Li2BaI4 in C2/m; DFT-PBEsol (remark: without LO-TO splitting); maximum zone-center phonon frequency (no LO-TO splitting): 308 cm^-1
tetragonal RuCr4 in I4/m, tetragonal, -1% equibiaxial strain in (001); DFT-HSE06 (remark: without LO-TO splitting); maximum zone-center phonon frequency (no LO-TO splitting): 347 cm^-1
tetragonal Pt2Ti3Si in P4/mmm, tetragonal; DFT-HSE06 (remark: without LO-TO splitting); maximum zone-center phonon frequency (no LO-TO splitting): 365 cm^-1
InAlPSb in Pmc21; PET-OMat-S (machine-learned potential) (remark: without LO-TO splitting); maximum zone-center phonon frequency (no LO-TO splitting): 358 cm^-1
rhombohedral GeSc2Se4 in R3m, rhombohedral; rVV10 (remark: without LO-TO splitting); maximum zone-center phonon frequency (no LO-TO splitting): 273 cm^-1
Ta3Cr in P4/mmm, +2% biaxial strain in the (100) plane, other dimensions held; DFT-PBEsol (remark: without LO-TO splitting); maximum zone-center phonon frequency (no LO-TO splitting): 240 cm^-1
Cr2AlB in P63/mmc, +1.6% uniaxial strain along [11-20], other dimensions held; DFT-r2SCAN (remark: without LO-TO splitting); maximum zone-center phonon frequency (no LO-TO splitting): 715 cm^-1
trigonal Al3InSbAs3 in P3m1, trigonal, (10-10)-plane biaxial strain: +3%, cell clamped out of plane; PET-OMat-S (machine-learned potential) (remark: without LO-TO splitting); maximum zone-center phonon frequency (no LO-TO splitting): 327 cm^-1
orthorhombic GaPtNiCa2 in Imm2, orthorhombic; DFT-r2SCAN (remark: without LO-TO splitting); maximum zone-center phonon frequency (no LO-TO splitting): 232 cm^-1
trigonal Pt3SnZrSe10 in P3m1, trigonal; rVV10 (remark: without LO-TO splitting); maximum zone-center phonon frequency (no LO-TO splitting): 241 cm^-1
hexagonal ZnCaSi in P63/mmc, hexagonal; DFT-PBEsol (remark: without LO-TO splitting); maximum zone-center phonon frequency (no LO-TO splitting): 325 cm^-1
monoclinic LiHF in C2/m, monoclinic; DFT-PBEsol (remark: without LO-TO splitting); maximum zone-center phonon frequency (no LO-TO splitting): 4154 cm^-1
rhombohedral SnGe4SiN8 in R3m, rhombohedral; DFT-r2SCAN (remark: without LO-TO splitting); maximum zone-center phonon frequency (no LO-TO splitting): 854 cm^-1
cubic ordered Mg0.25Zn0.75Te in P-43m, cubic, +1.5% equibiaxial strain in (110); DFT-r2SCAN (remark: without LO-TO splitting); maximum zone-center phonon frequency (no LO-TO splitting): 261 cm^-1
Hg3STe2 in Imm2, on the lattice of Cd3STe2; DFT-PBEsol (remark: without LO-TO splitting); maximum zone-center phonon frequency (no LO-TO splitting): 250 cm^-1
Li7TaO6 in R3, +2.4% biaxial strain in the (0001) plane, other dimensions held; DFT-r2SCAN (remark: without LO-TO splitting); maximum zone-center phonon frequency (no LO-TO splitting): 728 cm^-1